amorphous InGaZnO4 of low density (5.24 g/cm³), O atom (bonded to 2 In and 2 Zn; 3.78 Å from the defect) at an O vacancy holding one H (charge -1; as H on metal; the missing O was bonded to 1 In and 2 Zn; nearest metals In at 1.7 Å, Zn at 1.8 Å, Zn at 1.9 Å, Zn at 2.5 Å and Zn at 3.2 Å)
functional: r2SCAN
remark: such values missed their lab check; a learned potential made the glass; metals trap two of the electrons, and in HSE06 such forms are almost never as stable as charge +1
¹⁷O quadrupole coupling C_Q (eQV_zz/h): 0.93 MHz
EFG asymmetry parameter η: 0.72